Simulation summary

In-Ga-Zn oxide (amorphous, 1:4:1 metal atomic ratio), Ga atom (bonded to 6 O; 3.02 Å from the defect) at interstitial H (charge +1; as a hydroxyl; nearest metals Ga at 2.3 Å, Ga at 2.4 Å, Ga at 2.7 Å, Ga at 3.0 Å and Ga at 3.0 Å) / r²SCAN (remark: not checked against measurements; a learned potential made the glass; without the cell's charged background, about 0.2 eV higher per unit of positive charge; with the core hole its sign may differ) / initial-state Ga 1s core-level binding energy shift relative to the Ga average in the defect-free film 0.27 eV / initial-state gallium 1s core-electron binding energy minus that of the same atom without the defect 0.32 eV
amorphous Ga-Zn oxide (Ga:Zn = 1:5), Ga atom (bonded to 4 O and 1 H; to 5 O without the defect; 1.83 Å from the defect) at an O vacancy holding one H (charge -1; as H on metal; the missing O was bonded to 1 Ga and 3 Zn; nearest metals Zn at 1.6 Å, Zn at 2.2 Å, Zn at 2.2 Å, Ga at 2.3 Å and Zn at 3.3 Å) / r²SCAN (remark: not checked against measurements; a learned potential made the glass; it may ionize in a larger cell; metals trap two of the electrons, and in HSE06 such forms are almost never as stable as charge +1; without the cell's charged background, about 0.2 eV higher per unit of positive charge; with the core hole its sign may differ) / initial-state Ga 1s core-level binding energy shift relative to the Ga average in the defect-free film 0.00 eV / initial-state gallium 1s core-electron binding energy minus that of the same atom without the defect 0.12 eV
a-Ga-Zn-O (cation ratio Ga:Zn = 5:1), Ga atom (bonded to 4 O; 2.93 Å from the defect) at interstitial H (charge -1; as a hydroxyl; nearest metals Ga at 2.4 Å, Ga at 2.5 Å, Ga at 2.9 Å, Ga at 3.0 Å and Ga at 3.2 Å) / r²SCAN (remark: not checked against measurements; a learned potential made the glass; metals trap two of the electrons; includes a lasting rearrangement of the glass; without the cell's charged background, about 0.2 eV higher per unit of positive charge; with the core hole its sign may differ) / initial-state Ga 1s core-level binding energy shift relative to the Ga average in the defect-free film 0.03 eV / initial-state gallium 1s core-electron binding energy minus that of the same atom without the defect 0.05 eV
amorphous In-Ga oxide (In:Ga = 2:1), Ga atom (with a share of the trapped electrons; neighbours O at 1.83, 1.86 and 1.91 Å; nearest metal In at 2.64 Å; 3.37 Å from the defect) at interstitial H (charge -1; as a hydroxyl; nearest metals In at 2.6 Å, In at 2.8 Å, In at 2.8 Å, In at 2.8 Å and Ga at 2.8 Å) / r²SCAN (remark: not checked against measurements; a learned potential made the glass; metals trap two of the electrons, and in HSE06 such forms are almost never as stable as charge +1; includes a lasting rearrangement of the glass; without the cell's charged background, about 0.2 eV higher per unit of positive charge; with the core hole its sign may differ) / initial-state Ga 1s core-level binding energy shift relative to the Ga average in the defect-free film 0.33 eV / initial-state gallium 1s core-electron binding energy minus that of the same atom without the defect 0.73 eV
a-Ga-Zn-O (cation ratio Ga:Zn = 1:1), Ga atom (bonded to 4 O; 3.50 Å from the defect) at an O vacancy holding one H (charge -1; as H on metal; the missing O was bonded to 2 Ga and 1 Zn; nearest metals Ga at 1.7 Å, Ga at 2.0 Å, Zn at 2.2 Å, Ga at 3.6 Å and Ga at 3.6 Å) / r²SCAN (remark: not checked against measurements; a learned potential made the glass; metals trap two of the electrons; without the cell's charged background, about 0.2 eV higher per unit of positive charge; with the core hole its sign may differ) / initial-state Ga 1s core-level binding energy shift relative to the Ga average in the defect-free film -0.30 eV / initial-state gallium 1s core-electron binding energy minus that of the same atom without the defect -0.11 eV
amorphous In-Ga-Zn oxide (In:Ga:Zn = 3:1:1), Ga atom (with a share of the trapped electrons; neighbours O at 1.93, 1.94 and 2.00 Å; nearest metal In at 2.66 Å; 2.24 Å from the defect) at an O vacancy holding one H (charge -1; as H on metal; the missing O was bonded to 2 In and 1 Ga; nearest metals In at 2.0 Å, Ga at 2.2 Å, In at 2.3 Å, In at 3.4 Å and Ga at 3.6 Å) / r²SCAN (remark: not checked against measurements; a learned potential made the glass; metals trap two of the electrons, and in HSE06 such forms are almost never as stable as charge +1; without the cell's charged background, about 0.2 eV higher per unit of positive charge; with the core hole its sign may differ) / initial-state Ga 1s core-level binding energy shift relative to the Ga average in the defect-free film 0.68 eV / initial-state gallium 1s core-electron binding energy minus that of the same atom without the defect 0.50 eV
a-In-Ga-O (cation ratio In:Ga = 1:1), Ga atom (bonded to 4 O; to 5 O without the defect; 2.47 Å from the defect) at an O vacancy holding one H (charge -1; as H on metal; the missing O was bonded to 2 In and 2 Ga; nearest metals Ga at 2.3 Å, In at 2.3 Å, Ga at 2.5 Å, In at 2.7 Å and Ga at 2.8 Å) / r²SCAN (remark: not checked against measurements; a learned potential made the glass; it may ionize in a larger cell; metals trap two of the electrons, and in HSE06 such forms are almost never as stable as charge +1; without the cell's charged background, about 0.2 eV higher per unit of positive charge; with the core hole its sign may differ) / initial-state Ga 1s core-level binding energy shift relative to the Ga average in the defect-free film 0.15 eV / initial-state gallium 1s core-electron binding energy minus that of the same atom without the defect 0.06 eV
a-Ga-Zn-O (cation ratio Ga:Zn = 2:1), Ga atom (neighbours O at 1.82, 1.83 and 1.86 Å; H at 1.60 Å; nearest metal Ga at 2.95 Å; 1.6 Å from the defect) at an O vacancy holding two H (charge 0; as two H on metals; the missing O was bonded to 2 Ga and 1 Zn; nearest metals Ga at 1.7 Å, Ga at 1.9 Å, Zn at 2.0 Å, Zn at 3.0 Å and Ga at 3.1 Å) / r²SCAN (remark: not checked against measurements; a learned potential made the glass; with the core hole its sign may differ) / initial-state Ga 1s core-level binding energy shift relative to the Ga average in the defect-free film 0.14 eV / initial-state gallium 1s core-electron binding energy minus that of the same atom without the defect 0.32 eV
In-Ga-Zn oxide (amorphous, 2:3:1 metal atomic ratio), Ga atom (neighbours O at 1.80, 1.87, 1.87 and 1.91 Å; nearest metal Ga at 3.13 Å), melt-quench model no. 4, without defects / r²SCAN (remark: not checked against measurements; a learned potential made the glass) / initial-state Ga 1s core-level binding energy shift relative to the Ga average in the defect-free film 0.37 eV
amorphous Ga$_2$O$_3$ (a-Ga$_2$O$_3$), Ga atom (bonded to 4 O; 3.68 Å from the defect) at an O vacancy holding one H (charge +1; as H on metal; the missing O was bonded to 3 Ga; nearest metals Ga at 1.8 Å, Ga at 2.1 Å, Ga at 2.4 Å, Ga at 3.2 Å and Ga at 3.5 Å) / r²SCAN (remark: not checked against measurements; a learned potential made the glass; without the cell's charged background, about 0.2 eV higher per unit of positive charge; with the core hole its sign may differ) / initial-state Ga 1s core-level binding energy shift relative to the Ga average in the defect-free film -0.15 eV / initial-state gallium 1s core-electron binding energy minus that of the same atom without the defect 0.09 eV
a-In-Ga-O (cation ratio In:Ga = 3:1), Ga atom (bonded to 4 O; 3.90 Å from the defect) at an O vacancy with one H 3.6 Å away (charge -1; as H on metal; the missing O was bonded to 3 In and 1 Ga; the metals nearest to the vacant site are Ga at 1.3 Å, In at 1.7 Å, In at 2.6 Å, In at 2.6 Å and In at 3.7 Å) / r²SCAN (remark: not checked against measurements; a learned potential made the glass; metals trap two of the electrons, and in HSE06 such forms are almost never as stable as charge +1; without the cell's charged background, about 0.2 eV higher per unit of positive charge; with the core hole its sign may differ) / initial-state Ga 1s core-level binding energy shift relative to the Ga average in the defect-free film 0.41 eV / initial-state gallium 1s core-electron binding energy minus that of the same atom without the defect 0.05 eV
In-Ga-Zn oxide (amorphous, 1:3:2 metal atomic ratio), Ga atom (bonded to 4 O; 2.65 Å from the defect) at interstitial H (charge -1; as H on metal; nearest metals Zn at 1.6 Å, Ga at 1.9 Å, Ga at 2.7 Å, Zn at 2.7 Å and Zn at 3.6 Å) / r²SCAN (remark: not checked against measurements; a learned potential made the glass; usually not the lowest form at this charge; without the cell's charged background, about 0.2 eV higher per unit of positive charge; with the core hole its sign may differ) / initial-state Ga 1s core-level binding energy shift relative to the Ga average in the defect-free film -0.07 eV / initial-state gallium 1s core-electron binding energy minus that of the same atom without the defect -0.12 eV
In-Ga-Zn oxide (amorphous, 4:1:1 metal atomic ratio), Ga atom (bonded to 4 O; 2.81 Å from the defect) at interstitial H (charge +1; as a hydroxyl; nearest metals In at 2.4 Å, In at 2.6 Å, In at 2.7 Å, Ga at 2.8 Å and Ga at 2.8 Å) / r²SCAN (remark: not checked against measurements; a learned potential made the glass; includes a lasting rearrangement of the glass; without the cell's charged background, about 0.2 eV higher per unit of positive charge; with the core hole its sign may differ) / initial-state Ga 1s core-level binding energy shift relative to the Ga average in the defect-free film -0.01 eV / initial-state gallium 1s core-electron binding energy minus that of the same atom without the defect -0.09 eV
a-In-Ga-O (cation ratio In:Ga = 1:5), Ga atom (bonded to 4 O; 3.67 Å from the defect) at an O vacancy holding one H (charge +1; as H on metal; the missing O was bonded to 1 In and 2 Ga; nearest metals Ga at 1.6 Å, Ga at 2.0 Å, In at 2.5 Å, Ga at 3.3 Å and Ga at 3.6 Å) / r²SCAN (remark: not checked against measurements; a learned potential made the glass; without the cell's charged background, about 0.2 eV higher per unit of positive charge; with the core hole its sign may differ) / initial-state Ga 1s core-level binding energy shift relative to the Ga average in the defect-free film -0.18 eV / initial-state gallium 1s core-electron binding energy minus that of the same atom without the defect 0.03 eV
In-Ga-Zn oxide (amorphous, 1:3:6 metal atomic ratio), Ga atom (bonded to 4 O; 3.96 Å from the defect) at an O vacancy with one H 4.2 Å away (charge -1; as H on metal; the missing O was bonded to 1 Ga and 3 Zn; the metals nearest to the vacant site are Zn at 1.4 Å, Zn at 1.4 Å, Zn at 1.6 Å, Zn at 3.4 Å and Zn at 3.4 Å) / r²SCAN (remark: not checked against measurements; a learned potential made the glass; metals trap two of the electrons, and in HSE06 such forms are almost never as stable as charge +1; without the cell's charged background, about 0.2 eV higher per unit of positive charge; with the core hole its sign may differ) / initial-state Ga 1s core-level binding energy shift relative to the Ga average in the defect-free film -0.04 eV / initial-state gallium 1s core-electron binding energy minus that of the same atom without the defect -0.03 eV